crystal  space group  case  functional  M_tot(host cell + one Si atom) − M_tot(host cell) [μB]
SnPd₃La₄  Pmm2, orthorhombic  Siᵢ  r2SCAN  0.00